First-principles data

MoHfN2 [No. 187] was studied in PBEsol, where its cell length a equals 2.928 Å, its lattice constant c equals 5.766 Å, its volumetric mass density equals 11.73 g/cc and its nearest-neighbor distance averaged over all atoms equals 2.189 Å.